DFT results

Task: estimate the DFT (r2SCAN) result for substitutional C (C_Al) in the off-centre configuration in Al3Y (#194) (remark: not checked against measurements).
Answer: formation energy relative to the most stable C site in the extreme Al-rich limit, where a native defect has zero formation energy 2.25 eV, formation energy relative to the most stable C site in the extreme Y-rich limit, where a native defect has zero formation energy 1.07 eV and relative formation energy of C (most stable site = 0) at chemical potentials midway between the two limits 1.66 eV

Task: estimate the r2SCAN+rVV10 result for single K atom on suspended single-layer InSe with one V_Se in the top face (adsorbed state for incidence from below) (remark: this method missed its lab check).
Answer: z coordinate relative to the sheet's mid-plane -4.94 Å

Q: What does rev-vdW-DF2 give for Ir(111) with adsorbed H2Se and no other surface species or termination layer (adsorbed as the whole molecule, 0.98 per square nanometre) (remark: at best metastable, as a reacted form is lower in r2SCAN+rVV10)?
A: The minimum Se-Ir distance between adsorbate Se and surface Ir is 2.47 Å.

Q: What does B2GP-PLYP-D3(BJ)//ωB97X-D3(BJ) give for the reaction WO2Cl2(g) + e⁻ → WOCl2⁺(g) + O⁻(g) + e⁻ (remark: not checked against measurements)?
A: The reaction threshold energy from thermochemistry at 0 K is 14.50 eV.

Q: What does DFT (r2SCAN) give for the N–C complex (N_i–C_Si) in Si (defect charge +1, Cs point symmetry)?
A: The shortest N–Si bond length at the defect (64-site supercell, single k-point) is 1.695 Å, the shortest C–Si bond length at the defect (64-site supercell, single k-point) is 1.867 Å and the total spin magnetic moment is 0 μB.

Task: estimate the r2SCAN on r2SCAN+rVV10 geometries result for an O atom (in O2; bonded to O, and to C of the surface) of reacted O2 (turned into CH3O2 (with CH3 from the slab, on Si)) on (101)-oriented α-cristobalite SiO2 with 4.9 × 10¹⁴ surface Si-CH3 groups/cm² (surface concentration Γ = 0.61 nm⁻²) (remark: other products may be lower; less sure, as electrons probably drifted into a level that the hole pulls down).
Answer: Bader atomic charge q(O) in the core-hole final state, hole charge counted -0.33 e and number of electrons gained by the adsorbate on core-hole formation from Bader analysis, which overestimates the charge transfer 0.43

Q: What does PBE0-D3(BJ)/SMD//B3LYP-D4 with no outer waters and a literature proton hydration energy give for [WO(C6H4O2)(OH)2(H2O)] = [WO2(C6H4O2)(OH)(H2O)]⁻ + H⁺ in aqueous solution (ligand, in any protonation state: catecholate) (remark: the same calculation in ωB97M-V/SMD missed its lab check; the method's mean absolute error on like measurements is 4.1 log units)?
A: The dissociation constant (pKa, 25 °C) is 1.6.

Task: estimate the DFT (r2SCAN) result for the H–S complex (H_i–S_O) in beta-Ga2O3 (charge +1, at a 3-fold site of O, C1 symmetry, atom: the defect's H, with 1 O as neighbours) (remark: the structure may be metastable in r2SCAN).
Answer: H...O separation to the closest acceptor toward which the O-H bond is directed 2.44 Å, oxygen–oxygen distance from the donor to the closest acceptor that its O–H bond points towards 3.12 Å and ∠O–H···O (nearest acceptor faced by O–H) 126 degrees

Q: What does DFT (r2SCAN) give for an In atom (bonded to 6 O at 2.06 to 2.40 Å) in InGaZnO4 (amorphous, low density, 5.53 g/cm³) (quenched sample no. 6, free of defects) (remark: such values missed their lab check, which had only other elements; a learned potential made the glass)?
A: The ¹¹⁵In quadrupolar coupling constant C_Q is 206 MHz and the asymmetry parameter η of the electric field gradient tensor is 0.82.

Q: What does DFT (r2SCAN) give for Ru migration by the vacancy mechanism in MoP (P-6m2) (on Mo's site, paired with a vacancy of Mo) (remark: a structure wasn't relaxed in its final electronic state)?
A: The Q_Bader(Ru), lowest-energy state is 0.08 e, the magnetic moment of the ruthenium atom in the minimum-energy configuration is 0.0 μB, the defect-induced volume change upon relaxation, lowest-energy state is -4.5 Å3, the shortest Ru-P distance in the lowest-energy state is 2.45 Å and the shortest Ru-Mo distance in the lowest-energy state is 3.14 Å.

Task: estimate the r2SCAN with HSE06 band edges result for a Ce-for-Zr substitution (Ce_Zr) in polar orthorhombic ZrO2 (remark: less sure for a partly filled d or f shell; the carriers may be the host's own; a charge may not be stable; the host's gap may be too narrow; not checked against measurements).
Answer: transition level ε(2+/0) measured from the VBM 0.58 eV and transition level ε(2+/0) measured down from the CBM 4.92 eV

Q: What does ωB97M-V//ωB97X-D3(BJ) give for Cl atom loss from gaseous GaCl2I to form GaClI (remark: not checked against measurements)?
A: The BDE at 0 K is 4.02 eV.

Task: estimate the rev-vdW-DF2 result for CNH2(ads) → NH2(ads) + C(ads) on Ru(10-15) (remark: not checked against measurements).
Answer: energy of reaction with all species adsorbed separately -0.60 eV

Q: What does rev-vdW-DF2 give for the reaction Rh(hfac)* + O* → Rh* + CF3C(O)2CHC(CF3)O* on Rh(211) (hfac: hexafluoroacetylacetonate) (remark: this method missed its lab check)?
A: The activation barrier from reactants adsorbed at infinite separation is 1.62 eV.

Q: What does harmonic transition-state theory on RPBE//rev-vdW-DF2 give for the surface reaction Al(CH3CH(CH2)CH3)2I(ads) → Al(CH3CH(CH2)CH3)I(ads) + CH3CH(CH2)CH3(ads) on Al3Sc(111) with mixed Al/Sc termination (remark: an adsorbate has partly split)?
A: The log10 of the forward rate constant in s⁻¹ at 200 °C is 4.1, the log10 of the forward rate constant in s⁻¹ at 300 °C is 5.6 and the log10 of the forward rate constant in s⁻¹ at 400 °C is 6.6.

Q: What does PBE0-D3(BJ) on r2SCAN+rVV10 geometries give for the reaction Si-N + HF → Si-F + H-N of one molecule with one Si-N bond in amorphous SiN:H containing 20 at.% hydrogen (modeled as Si44N62H26) (a single typical 1.8 Å bond between the attacked Si (bound to 4 N) and the leaving N (bound to 3 Si, angles to the bond 113° and 140°)) (remark: not checked against measurements; the glass is a bond-switching model)?
A: The energy of the unreacted molecule adjacent to the bond vs. the isolated molecule and guest-free glass is -0.20 eV.